Within PET-OMat-S (machine-learned potential), MnCo3Ga4(1 1 0) surface (space group P4/mmm) (7.9 Å thick film) is found to have a surface energy σ of 1.39 J/m². A neutral La vacancy in CaLa2SnN (space group P4/mmm) (30-atom cell) was studied in r2SCAN+rVV10+SOC, where its density of electronic states g(E) within roughly 0.4 eV on either side of the Fermi level equals 0.335 states/eV per atom. Within BEEF-vdW, a neutral native As interstitial (As_i) in Sc5TiAs6 (space group C2/m) (calculated in a cell of 36 atoms) is found to have a density of electronic states g(E) within roughly 0.4 eV on either side of the Fermi level of 0.375 states/eV per atom. Within DFT-LDA, In3Al2PAs4(1 0 0) surface (space group Imm2) (4.1 Å thick film) is found to have a valence band maximum below the vacuum level of 5.39 eV. The (001) surface of CuPtBiS3 (space group P212121) (18.7 Å film) was studied in GGA-PBEsol, where its E_vac − E_CBM equals 4.52 eV. ScSi2TaO8 (space group I-4m2) was studied in SevenNet-0+D3(BJ) (machine-learned potential), where its C44 equals 89.72 GPa, its Voigt-Reuss-Hill Poisson ratio ν_VRH equals 0.308, its polycrystalline longitudinal elastic wave velocity vl equals 8.055 km/s, its polycrystalline transverse sound velocity equals 4.245 km/s and its θD from the mean sound velocity equals 645.6 K. NiV2O6(0 1 0) surface (space group Amm2) (5.3 Å thick film) was studied in r²SCAN, where its net magnetization equals 0.22 μB per atom. Within HSE, the (001) surface of Hf2N (space group Pnnm) (8.0 Å film) is found to have an electron work function of 3.16 eV. Si substituting for P in KPO2F2 (space group Pnma) (1 in 4) was studied in PBE0, where its computed widest band gap in the vicinity of the Fermi level equals 4.102 eV, its computed electronic gap between occupied and empty levels equals 3.483 eV, its total magnetization of the cell equals 1 Bohr magnetons and its maximum spin magnetic moment on a single atom equals 0.420 Bohr magnetons. A (101) film of BaCaAsF (about 8 Å thick (on the ordered crystal's own axes), with Pb for the outermost Ca) was studied in PBEsol+D3, where its valence band maximum below the vacuum level equals 3.62 eV. Within r²SCAN, a Zr substitutional on Ta (Zr_Ta) in TaWN (space group P4/nmm) (on 1 of 8 sublattice sites) is found to have a substitution energy E_sub of -1.28 eV. A neutral vacancy on the Ge sublattice (V_Ge) (site 1 of 2) in HfGe2SiO8 (space group Pm) (48-atom simulation cell, with respect to the elemental phases) was studied in HSE (remark: doubtful: it includes the strain energy of another functional's geometry), where its E_form equals 12.77 eV.